DFT results

At the DFT-PBEsol level, the band of the Si-O stretch of OH bonded to Si (mixed with the bend of OH bonded to Si; motion of the slab's own bonds; 5 modes per cell) at the reacting site before the step Hf-O-H* + AlMe3 → Hf-O-AlMe2* + CH4 (earlier: HfCl4 binds at O-H and loses Cl as HCl, then H2O replaces the grafted group's Cl with OH, releasing HCl (three times)) on α-cristobalite SiO2(101) with 4.9 single silanols per nm² (1.6 nm² cell) (remark: not checked against measurements) shows an IR band intensity per simulation cell (electric field along the surface normal) of 200 km/mol.